First-principles data

Within DFT-HSE06, Mo on B's site in BN (space group F-43m) (charge +1, 2 unpaired electrons) (remark: from a small supercell, whose images affect the defect strongly) is found to have a d(Mo–N) for the 4 closest N atoms of 1.85 Å and a longitudinal force constant Φ$_L$(Mo–N) for the 4 N atoms nearest to Mo of 27.8 eV/Å².
Mo$_\text{Ga}$ in α-GaN (charge state +1, 2 unpaired electrons) was studied in DFT-r2SCAN, where its d(Mo–N) for the 3 closest N atoms equals 1.98 Å, its longitudinal force constant Φ$_L$(Mo–N) for the 3 N atoms nearest to Mo equals 12.0 eV/Å², its d(Mo–N) for the 4th nearest N atom equals 2.02 Å and its Mo–N stretching force constant for the 4th nearest N atom equals 10.3 eV/Å².